As measured, unstrained Zn0.5Mg0.5Ga2O4 (alloy, spinel, Fd-3m) has an optical gap of 4.75 eV (single crystal, optical absorption). PBE0@PBE predicts that Ga4MgO8Zn (space group F-43m) (in the unit cell of MgZnIn4O8) has a theoretical band gap of 3.7 eV.
r²SCAN gives CdS (space group P3m1) ((0001) plane strained biaxially by +3%, remaining dimensions unchanged) a mean distance to the nearest neighbour of 2.588 Å, a shortest distance from S to its first shell of neighbours of 2.586 Å and a longest distance from S to its first shell of neighbours of 2.604 Å.
PBE predicts that Al4Ni3Pt (space group Cmmm) has a theoretical band gap of 0.0 eV.
LDA gives CGe (space group P3m1) a mean electron effective mass of 0.43 m_e.
PBEsol predicts that a 2D slab of HfSe8Sn2Zr has a work function of 5.8 eV.
r²SCAN predicts that PbFCl-type BaClF (1 GPa) has a change in volume of -1.979 %.
PBE gives AlMg2Tl (space group F-43m) (in the unit cell of Mg2TlIn) a density of states within about 0.2 eV of the Fermi level of 0.425 states/eV per atom.
PBE predicts that AlCuRu (space group F-43m) has a volume of 15 Å³/atom.